Calculated properties

hexagonal SnZnTi₆ (space group P-6m2) by PBEsol => length of lattice vector a 5.721 Å, unit cell dimension c 4.674 Å
orthorhombic Al₅P₃As₂ (space group Imm2) by rSCAN (remark: doubtful) => me* 0.33 m_0
TaRe (space group Cmmm), Ag substituting for Re, 1 in 16 by r²SCAN => mean density of states in a window of roughly ±0.4 eV centred on EF 0.504 states/eV per atom
CdSe (space group Fm-3m) by AM05 (remark: doubtful) => mean density of states in a window of roughly ±0.2 eV centred on EF 0.163 states/eV per atom